Calculated properties

- non-crystalline InGaZnO4 formed by cooling at 270 kelvin per picosecond, O atom (bonded to 1 In and 2 Ga at 1.87 to 2.15 Å), quenched, defect-free, sample ID 8: HSE06 on r2SCAN geometries (remark: such values missed their lab check; a learned potential made the glass) C_Q(¹⁷O) 5.90 MHz